Calculated properties

Crystal & Space group & System & Functional & Density of states within about 0.2 eV of the Fermi energy [states/eV per atom] & Energy relative to the unstrained structure [meV/atom] & Direction-averaged in-plane stress σip (positive for tension) [GPa] \\
\hline
CGaTi3 & Pm-3m & +1.5% biaxial strain parallel to (001) & r2SCAN-L & 0.655 & 6.409 & 5.112 \\